First-principles data

* rhombohedral Ta9C5 (R-3m): PBEsol ΔEf -0.6 eV per atom
* hexagonal Y2Os3Si (P63/mmc): r²SCAN ΔEf -0.4 eV per atom
* monoclinic SrHfGeO5 (C2/c): r²SCAN ΔEf -3.0 eV per atom
* hexagonal NaGaSnP2 (P63mc): HSE06 ΔEf -0.4 eV per atom
* alpha-PbO2-type GeO2: HSE06 ΔEf -1.7 eV per atom [experiment: GeO2 (phase not stated): formation enthalpy = -580 kJ/mol (298 K)]
* KBa5Ru2H13O (P4/m): r²SCAN ΔEf -0.8 eV per atom
* orthorhombic As2Se5 (Fdd2): r2SCAN+rVV10 ΔEf 0.0 eV per atom
* monoclinic Fe2Al2SiTe2 (C2/m): r²SCAN ΔEf -0.3 eV per atom
* monoclinic V2SiB2O10 (C2): r2SCAN+U ΔEf -2.5 eV per atom
* monoclinic TbFe4As3 (C2/m): r²SCAN ΔEf -0.4 eV per atom
* tetragonal Cu2WO4 (I41/a): r2SCAN+U ΔEf -1.3 eV per atom
* Na3Co4As4 (I-43m): r²SCAN ΔEf -0.3 eV per atom